{"compound": "Ga dangling bond (backed by three As) with added H near the interface of Al2O3 on In0.5Ga0.5As(110)", "system": "0.8-Å depth in In0.5Ga0.5As relative to interface 2, where the lower (110) face of In0.5Ga0.5As meets Al2O3", "method": "HISS", "remark": "one site in one model; shallow levels aren't counted; a lower structure may be missing", "lowest-energy charge state over the entire In0.5Ga0.5As bandgap [e]": 0.00}